Calculated properties

When the etch step (*O)2Si(CH3)2 + HF(g) + NH3(g) → (*O)SiF(CH3)2 + *OH + NH3(g) (HF breaking the Si-O back bond, with NH3 as the proton's relay) on amorphous SiO$_2$ with 4.1 × 10¹⁴ Si-CH$_3$ groups/cm² (at the silicon atom that originally has 1.64 and 1.65 Å Si-O bonds and 1.84 and 1.85 Å Si-C bonds, losing the 1.64 Å bond, 1.45 nm² per cell) is calculated with HSE06-D3(BJ)//r2SCAN+rVV10 with a CCSD(T) cluster correction (remark: not checked against measurements; a better way to the gas may need less; may include the release of crowding strain; one patch of a glass that a learned potential made; one site of one small amorphous model), the energy required to desorb the volatile reaction product is 0.60 eV.